Simulation summary

At the DD-PBE0 on HSE06 geometries level, a $\mathrm{Vac_{O}}$-$\mathrm{N_{O}}$ pair in hafnon (HfSiO$_4$) (charge 0, spin 1/2, about Cs symmetry, nucleus: Hf with 6 O at 2.05 to 2.26 Å and 1 N at 2.11 Å, 3.05 Å from the atom with the most spin) (remark: this charge is never the stable one; the isotropic part lacks core polarization) shows an isotropic ¹⁷⁷Hf hyperfine coupling a of -16.2 MHz and an axial ¹⁷⁷Hf hyperfine coupling b (A∥ = a + 2b) of 1.44 MHz.
According to DD-PBE0 on HSE06 geometries, a $\mathrm{N_{O}}$-$\mathrm{F_{O}}$ pair in monoclinic HfO$_2$ (charge -1, spin 1/2, on the O site with 4 Hf at a mean 2.20 Å and the O site with 3 Hf at a mean 2.08 Å, about C1 symmetry, nucleus: Hf with 7 O at 2.04 to 2.24 Å, 3.53 Å from the atom with the most spin) (remark: hardly checked against measurements for such a metal; the orbital term is left out, and may be large; the isotropic part lacks core polarization) has an isotropic ¹⁷⁷Hf hyperfine coupling a of 11.3 MHz and an axial ¹⁷⁷Hf hyperfine coupling b (A∥ = a + 2b) of -0.35 MHz.
At the DD-PBE0 on HSE06 geometries level, a $\mathrm{H_{i}}$-$\mathrm{Hf_{Si}}$ pair in α-quartz SiO$_2$ [P3$_2$21, #154] (charge 0, spin 1/2, about C1 symmetry, nucleus: Hf with 4 O at 1.91 to 1.93 Å and 1 H at 2.34 Å, part of the defect, 2.34 Å from the atom with the most spin) (remark: this charge is never the stable one; the isotropic part lacks core polarization) shows an isotropic ¹⁷⁷Hf hyperfine coupling a of -1.33 MHz and an axial ¹⁷⁷Hf hyperfine coupling b (A∥ = a + 2b) of 4.08 MHz.
At the r2SCAN on HSE06 geometries level, $\mathrm{N_{i}}$ in ordered Hf$_{0.5}$Zr$_{0.5}$O$_2$ [Pc, #7] (polar orthorhombic phase, Hf and Zr in alternate (001) planes, charge +2, spin 1/2, about C1 symmetry, nucleus: Hf with 7 O at 2.07 to 2.30 Å, 3.09 Å from the atom with the most spin) (remark: the isotropic part lacks core polarization) shows an isotropic ¹⁷⁷Hf hyperfine coupling a of 25.4 MHz and an axial ¹⁷⁷Hf hyperfine coupling b (A∥ = a + 2b) of 3.31 MHz.
According to HSE, $\mathrm{Hf_{Al}}$ in α-Al$_2$O$_3$ [R$\bar{3}$c, #167] (charge 0, spin 1/2, about C3 symmetry, nucleus: Hf with 6 O at 2.02 to 2.17 Å, part of the defect and with the most spin) (remark: hardly checked against measurements for such a metal; the orbital term is left out, and may be large; the isotropic part lacks core polarization) has an isotropic ¹⁷⁷Hf hyperfine coupling a of 81.1 MHz and an axial ¹⁷⁷Hf hyperfine coupling b (A∥ = a + 2b) of 18.6 MHz.